Simulation summary

Calculations on aqueous [Ir(NH3)2(H2O)4]³⁺ (octahedral, singlet) with ωB97M-V/SMD//B3LYP-D4 with no outer waters yield an Ir-NH3 bond order (Wiberg) of 0.54, a smallest Wiberg bond order among the Ir–OH2 bonds of 0.31 and a greatest Ir–O_w Wiberg index among the water ligands of 0.38.